First-principles data

According to TASK, Mg2SnHg3Se3Te3 (space group Cm) has a CBM effective mass of 0.13 m_0.
At the DFT-r2SCAN level, Sr3CaTa2O9 (space group P-3m1) shows a CBM effective mass of 0.66 m_0.
According to DFT-r2SCAN, ordered Ba0.5Ca2.5SrTa2O9 (space group No. 174) has a CBM effective mass of 1.76 m_0.
At the GAM level, lithium tin lead bromide (Li2SnPbBr6) (space group No. 6) shows a CBM effective mass of 0.57 m_0.